First-principles data

Crystal, Symmetry, Theory, Remark, Formation energy per atom [eV/atom], expt.
AlAgRuTi, F-43m, r2SCAN+rVV10, doubtful: it includes the strain energy of another functional's geometry, -0.4, -
InAl5N6, P3m1, DFT-LDA, doubtful: it includes the strain energy of another functional's geometry, -1.6, -
CdHgS2, P-6m2, DFT-LDA, doubtful: it includes the strain energy of another functional's geometry, -0.2, -
Ag2Mg, Fd-3m, PBE+D3(BJ), doubtful: it includes the strain energy of another functional's geometry, -0.1, -
EuSi6, Cmcm, PET-OMat-S (machine-learned potential), -, -0.1, -
PbSi3C2Ge2, Pmm2, DFT (PBEsol), -, 0.4, -
SnCo4Mn2Sb, R-3m, DFT (PBE), doubtful: it includes the strain energy of another functional's geometry, 0.0, -
Bi2Te, P-3m1, PET-OMat-S (machine-learned potential), doubtful: it includes the strain energy of another functional's geometry, -0.1, -
GaBPAs, P3m1, DFT (PBEsol), -, 0.0, -
LaSc3N, Pm-3m, DFT-LDA, -, -0.7, -
ordered Hf1.5Ti1.5N2, R32, revTPSS, doubtful: it includes the strain energy of another functional's geometry, -1.5, -
ordered ZnSn0.5Ge0.5O3, R3, SevenNet-l3i5 (machine-learned potential), -, -1.5, -
Ca6MgTl, R-3m, DFT (PBEsol), -, -0.1, -
W2TiTa, Pmmm, SCAN, -, 0.0, -
MgO, Fm-3m, revPBE+D3(BJ), -, -2.8, formation enthalpy -601.5 kJ/mol (298.15 K)
Ni2RuMo3Si3, P3m1, DFT (PBE), -, 0.0, -